Calculated properties

## (100)-oriented Si substrate (2×1, every dimer atom bonded to one H) relative to an amorphous SiO2 substrate (4.1 OH/nm²), initial uptake of (2,4-dimethylpentadienyl)(ethylcyclopentadienyl)ruthenium with no inhibitor, precursor pressure of 10 Pa
transition-state theory on rev-vdW-DF2//r2SCAN+rVV10 (no better than guessing on published processes) results
remark: this method missed its lab check on sticking probabilities; first steps on ideal surfaces, not a film's selectivity; one patch of a glass that a learned potential made; the limits are for a further step that takes 1 s or no time; the slab has a lower form; this approach missed its lab check on selectivity; uptake on SiO2 is rough
lower limit of log10 of the uptake rate on H-terminated Si over that on SiO2 (150 °C): -15.8
upper limit of log10 of the uptake rate on H-terminated Si over that on SiO2 (150 °C): -6.4